Calculated properties

* YScTa (space group I4mm, no. 107): PBEsol mean density of states in a window of roughly ±0.2 eV centred on E$_{F}$ 1.181 states/eV per atom, average electron speed at the Fermi level 2.712 10⁵ m/s, Voigt–Reuss–Hill shear modulus 29.39 GPa, E$_{VRH}$ 77.15 GPa, elastic stiffness coefficient c$_{11}$ 142.8 GPa, elastic stiffness coefficient c$_{12}$ 16.78 GPa
* Sn$_{2}$PbSi (space group P-6m2, no. 187): PBEsol mean density of states in a window of roughly ±0.2 eV centred on E$_{F}$ 0.221 states/eV per atom
* MgPt$_{5}$ (space group Cmmm, no. 65), uniaxial ε_[100] = +1.5%, ε$_{⊥}$ = 0: BLYP mean density of states in a window of roughly ±0.2 eV centred on E$_{F}$ 0.827 states/eV per atom
* Mg$_{4}$PdAl (space group I422, no. 97): HSE12s+SOC mean density of states in a window of roughly ±0.2 eV centred on E$_{F}$ 0.286 states/eV per atom